Calculated properties

isolated slab with 8 metal-atom layers built from bulk ferroelectric Pca21 HfO2 in the (011) orientation, 1 by 2 cell, polar axis c, positive face takes up 3 OH⁻ and negative face an equal number of H⁺ per 74 Å² cell / r2SCAN+rVV10 (remark: not checked against measurements; it may have no barrier to the lower form; sensitive to the arrangement of H; only metastable; the k-mesh can miss a band edge) / depth of the bulk conduction band minimum below the vacuum level of the positive polar face: 1.89 eV / bulk-referenced electron affinity (negative polarization face): 1.73 eV
isolated slab with 8 metal-atom layers built from bulk ferroelectric Pca21 ZrO2 in the (101) orientation, polarization along c, H2O adsorbed on both sides, 5 per side per 37 Å² surface cell / r2SCAN+rVV10 (remark: not checked against measurements; it may have no barrier to the lower form; some molecules are loosely bound and turn easily; sensitive to the arrangement of H; only metastable; the k-mesh can miss a band edge) / electron affinity (EA) on the face with positive polarisation charge: 0.96 eV
isolated slab with 8 metal-atom layers built from bulk ferroelectric Pca21 Hf0.5Zr0.5O2 in the (011) orientation, polar c axis, alternating Hf and Zr planes, 3 O adsorbed as peroxide on each surface per 37 Å² cell / r2SCAN+rVV10 (remark: not checked against measurements; the k-mesh can miss a band edge) / depth of the bulk conduction band minimum below the vacuum level of the positive polar face: 3.20 eV / bulk-referenced electron affinity (negative polarization face): 4.37 eV